First-principles data

PET-MAD-S 1.6 (machine-learned potential) run on Ga5Sr2Zn3 (P-4m2, no. 115), neutral Zn monovacancy (5-fold site), 30-atom cell, chemical potentials of the pure elements finished: formation energy = 1.2 eV
PBEsol run on Al3Cu2La (P6/mmm, no. 191) finished: density of states within about 0.4 eV of the Fermi level = 0.323 states/eV per atom
r2SCAN run on AlAu2Ca (Cmcm, no. 63) finished: density of states within about 0.4 eV of the Fermi level = 0.353 states/eV per atom
MS-B86bl run on Al7Co3Ni4 (Pm, no. 6), neutral antisite Co on the Ni sublattice (site 1 of 4), 28-atom cell, chemical potentials of the pure elements (remark: doubtful: it includes the strain energy of another functional's geometry) finished: formation energy = -0.2 eV
PBEsol run on AlCa2GaO5 (P1, no. 1) (remark: doubtful) finished: hole mass (harmonic mean over directions) = 1.301 m_e
PBEsol run on CMo2 (11-20) surface (R-3m, no. 166), 10.4 Å thick finished: density of states within about 0.2 eV of the Fermi level = 0.855 states/eV per atom
PBEsol run on Cr2Ru4BeSn (P4/mmm) finished: density = 10.07 g/cm³, mean distance to the nearest neighbour = 2.538 Å, mean distance from Sn to its 8 nearest neighbours = 2.648 Å, mean distance from Be to its 8 nearest neighbours = 2.502 Å
PBEsol+DMFT run on MnFe4PdNi4 (P4mm) finished: largest lasting moment of a d shell in the paramagnet = 3.295 μB, largest instantaneous moment of a d shell = 3.502 μB
r2SCAN run on InScSr (P4/nmm, no. 129) finished: volume = 32 Å³ per atom
HSE06 run on B4CO4 (I-4, no. 82) finished: lattice constant a = 5.686 Å, lattice constant c = 3.679 Å, density = 3.330 g/cm³, mean distance to the nearest neighbour = 1.499 Å, shortest distance between two atoms = 1.492 Å
PET-OMat-S (machine-learned potential) run on CdLu4Pt (F-43m, no. 216), neutral Cd self-interstitial, 24-atom cell, chemical potentials of the pure elements finished: formation energy = 1.4 eV
HSE06 run on CsS2Sc (R-3m, no. 166), neutral Sc self-interstitial, 28-atom supercell (remark: doubtful: the moment doesn't fit the electron count, so bands are partly filled on this k-mesh) finished: computed widest gap near the Fermi level = 2.289 eV, computed gap between filled and empty levels = 0.000 eV, net spin moment of the cell = 2.25 μB, largest spin moment on one atom = 0.584 μB